Simulation summary

Within r²SCAN+rVV10, Ba5YO6 (C2/m) is found to have a theoretical density of 6.25 g cm⁻³, a formation energy with respect to competing phases of 20 meV atom⁻¹, a cohesive energy (E_coh) of 5.65 eV/atom and a Fermi-level density of states of 0.16 per eV per atom.
Within r2SCAN, Co15IrPt56 (C2/m) is found to have a theoretical density of 18.94 g cm⁻³, a formation energy with respect to competing phases of 6 meV atom⁻¹, a cohesive energy (E_coh) of 5.61 eV/atom and a Fermi-level density of states of 0.88 per eV per atom.
CsPt2Ge2 (Imma) was studied in r2SCAN, where its theoretical density equals 8.48 g cm⁻³, its formation energy with respect to competing phases equals -46 meV atom⁻¹, its cohesive energy (E_coh) equals 4.48 eV/atom and its Fermi-level density of states equals 0.23 per eV per atom.
Within r2SCAN, ScPaHf23Si7O64 (P1) is found to have a theoretical density of 9.06 g cm⁻³, a formation energy with respect to competing phases of 76 meV atom⁻¹ and a cohesive energy (E_coh) of 7.46 eV/atom.
LiIr2Sn2Ge2 (R-3m) was studied in r2SCAN, where its theoretical density equals 10.65 g cm⁻³, its formation energy with respect to competing phases equals 48 meV atom⁻¹, its cohesive energy (E_coh) equals 4.61 eV/atom and its Fermi-level density of states equals 0.20 per eV per atom.
Rb3Ba5TiNb2VO15(O2) (P1) was studied in r2SCAN, where its theoretical density equals 4.79 g cm⁻³, its formation energy with respect to competing phases equals 27 meV atom⁻¹ and its cohesive energy (E_coh) equals 5.72 eV/atom.
Ti3IrO (Cmcm) was studied in r2SCAN, where its theoretical density equals 8.71 g cm⁻³, its formation energy with respect to competing phases equals 0 meV atom⁻¹, its cohesive energy (E_coh) equals 6.40 eV/atom and its Fermi-level density of states equals 0.66 per eV per atom.
Within r2SCAN, A15 Ta3Au (Pm-3n) is found to have a theoretical density of 17.37 g cm⁻³, a formation energy with respect to competing phases of 54 meV atom⁻¹, a cohesive energy (E_coh) of 6.88 eV/atom and a Fermi-level density of states of 1.47 per eV per atom.
Within r2SCAN, KIrO2 (P63/mmc) is found to have a theoretical density of 8.49 g cm⁻³, a formation energy with respect to competing phases of 52 meV atom⁻¹ and a cohesive energy (E_coh) of 4.54 eV/atom.
TiGe2O6 (P42/mnm) was studied in r2SCAN, where its theoretical density equals 5.50 g cm⁻³, its formation energy with respect to competing phases equals 34 meV atom⁻¹ and its cohesive energy (E_coh) equals 5.56 eV/atom.
Within r2SCAN, Mg4Ti15ReN20 (P2/m) is found to have a theoretical density of 5.59 g cm⁻³, a formation energy with respect to competing phases of 34 meV atom⁻¹, a cohesive energy (E_coh) of 6.19 eV/atom and a Fermi-level density of states of 0.31 per eV per atom.
Within r2SCAN, Y4GeTe3 (Cmmm) is found to have a theoretical density of 5.89 g cm⁻³, a formation energy with respect to competing phases of 4 meV atom⁻¹, a cohesive energy (E_coh) of 4.92 eV/atom and a Fermi-level density of states of 0.38 per eV per atom.
Within r2SCAN, TiTa3Os4Ir4Zn3Al (P-43m) is found to have a theoretical density of 16.62 g cm⁻³, a cohesive energy (E_coh) of 6.67 eV/atom and a Fermi-level density of states of 0.01 per eV per atom.
Ti2CN (Pmma) was studied in r2SCAN, where its theoretical density equals 5.16 g cm⁻³, its formation energy with respect to competing phases equals 7 meV atom⁻¹, its cohesive energy (E_coh) equals 6.94 eV/atom and its Fermi-level density of states equals 0.29 per eV per atom.
Pd3Pt3GeSb2 (P-62m) was studied in r2SCAN, where its theoretical density equals 13.19 g cm⁻³, its cohesive energy (E_coh) equals 4.65 eV/atom and its Fermi-level density of states equals 0.493 per eV per atom.
Nb2MoCN2 (Amm2) was studied in r2SCAN, where its theoretical density equals 8.32 g cm⁻³, its formation energy with respect to competing phases equals 32 meV atom⁻¹, its cohesive energy (E_coh) equals 6.86 eV/atom and its Fermi-level density of states equals 0.15 per eV per atom.
Li2HgZn2SnS6 (P-4) was studied in r2SCAN, where its theoretical density equals 4.18 g cm⁻³ and its cohesive energy (E_coh) equals 3.17 eV/atom.
Within r2SCAN, Si2(CN2)N2 (Aea2) is found to have a theoretical density of 2.23 g cm⁻³, a formation energy with respect to competing phases of 85 meV atom⁻¹ and a cohesive energy (E_coh) of 5.93 eV/atom.
Within r²SCAN+U, Cu2Ni3O2(TeO3)2 (R-3m) is found to have a theoretical density of 5.20 g cm⁻³ and a formation energy with respect to competing phases of 181 meV atom⁻¹.
Within r2SCAN, manganese (I-43m) is found to have a theoretical density of 6.38 g cm⁻³, a formation energy with respect to competing phases of 119 meV atom⁻¹, a cohesive energy (E_coh) of 3.11 eV/atom and a Fermi-level density of states of 0.92 per eV per atom. Experimentally, it has a density of 7.5 g/cm³ (α, 293 K) and a cohesive energy of 280.7 kJ/mol (enthalpy of atomization).
Within r²SCAN+U, Mg4Mo3O12 (Pnma) is found to have a theoretical density of 4.12 g cm⁻³ and a formation energy with respect to competing phases of 58 meV atom⁻¹.
Within r²SCAN+D4, BiHgO2Cl (C2/m) is found to have a theoretical density of 7.36 g cm⁻³ and a formation energy with respect to competing phases of 42 meV atom⁻¹.
Within r2SCAN, SrGeN2 (I-42d) is found to have a theoretical density of 5.45 g cm⁻³, a formation energy with respect to competing phases of 23 meV atom⁻¹ and a cohesive energy (E_coh) of 4.52 eV/atom.
Within r2SCAN, Tl2ZnSnS4 (I-42m) is found to have a theoretical density of 5.97 g cm⁻³, a formation energy with respect to competing phases of 32 meV atom⁻¹ and a cohesive energy (E_coh) of 3.19 eV/atom.
Within r²SCAN+rVV10, aluminum tetraoxycarbide (Cmc21) is found to have a theoretical density of 2.76 g cm⁻³, a formation energy with respect to competing phases of 27 meV atom⁻¹ and a cohesive energy (E_coh) of 6.32 eV/atom.
α-sodium metavanadate (C2/c) was studied in PBEsol, where its theoretical density equals 2.87 g cm⁻³ and its formation energy with respect to competing phases equals -36 meV atom⁻¹. As measured, NaVO3 (C2/c) has a density of 2.91 g/cm³ (α, monoclinic, single crystal, directly measured).
L12 LiAu3 was studied in r2SCAN, where its theoretical density equals 15.23 g cm⁻³, its formation energy with respect to competing phases equals -25 meV atom⁻¹, its cohesive energy (E_coh) equals 3.33 eV/atom and its Fermi-level density of states equals 0.29 per eV per atom.
Within r²SCANh, In8Ga7SbP16 (R3m) is found to have a theoretical density of 4.50 g cm⁻³ and a formation energy with respect to competing phases of 99 meV atom⁻¹.
Al4SiS8 (F-43m) was studied in r²SCAN+rVV10, where its theoretical density equals 2.77 g cm⁻³ and its cohesive energy (E_coh) equals 4.46 eV/atom.
Zr8B5AsN4 (P63/mmc) was studied in r2SCAN, where its theoretical density equals 6.72 g cm⁻³, its formation energy with respect to competing phases equals 103 meV atom⁻¹, its cohesive energy (E_coh) equals 6.85 eV/atom and its Fermi-level density of states equals 0.22 per eV per atom.
CsYbGaSe3 (Cmcm) was studied in r2SCAN, where its theoretical density equals 5.35 g cm⁻³, its formation energy with respect to competing phases equals 37 meV atom⁻¹, its cohesive energy (E_coh) equals 3.69 eV/atom and its Fermi-level density of states equals 0.68 per eV per atom.
Ca3La2Cu6 (R-3m) was studied in r²SCAN+rVV10, where its theoretical density equals 4.72 g cm⁻³, its formation energy with respect to competing phases equals 24 meV atom⁻¹, its cohesive energy (E_coh) equals 3.73 eV/atom and its Fermi-level density of states equals 0.65 per eV per atom.